Simulation summary

Formula; Space group; System; Theory; Result
Y₃Ru₃Ga₈; C2/m; iron-on-ruthenium substitution (Fe_Ru) (4-fold site), 1 in 6; r2SCAN+rVV10; "D(E) averaged from about 0.4 eV below to about 0.4 eV above EF 0.484 states/eV per atom; degree of spin polarisation around EF -2.93 %; total magnetic moment per cell 3.573 Bohr magnetons; largest on-site spin moment 3.020 Bohr magnetons"
Hf3TiSe6Te2; P2/m; -; r2SCAN meta-GGA; D(E) averaged from about 0.4 eV below to about 0.4 eV above EF 0.263 states/eV per atom